DFT results

- antiferrodistortive strontium titanate, Tc dopant on a Ti site, total magnetic moment 2 μB for q = +1 and 3 μB for q = 0: HISS (remark: depends on the cell's size; may include a distortion of the host itself; from an extrapolated curve; such barriers missed their lab check, and real ones can be far lower) ΔEb for hole capture, q = 0 (classical, from potential energy curves along the configuration coordinate) 0.15 eV
- 4H-silicon carbide, B dopant on a Si site neighboring a Mg dopant on a Si site, kk configuration on Si sites, total magnetic moment 3 μ_B for q = 0 and 2 μ_B for q = -1, metastable configuration for q = -1: DFT-r2SCAN (remark: the spin is unsure; from an extrapolated curve; such barriers missed their lab check, and real ones can be far lower) ΔEb for hole capture, q = -1 (classical, from potential energy curves along the configuration coordinate) 0.07 eV